DFT-PBEsol predicts that NbSi6Ta2 (C222, orthorhombic) (uniaxial strain ∥ [010]: +1.2%) has a mean density of states in a window of roughly ±0.2 eV centred on EF of 0.345 states/eV per atom, an energy relative to the unstrained structure of 2.166 meV per atom and a uniaxial stress (tension positive) of 4.079 GPa.
vdW-DF-cx predicts that TiNbRu4IrAl3 (Amm2) has a mean density of states in a window of roughly ±0.2 eV centred on EF of 0.389 states/eV per atom.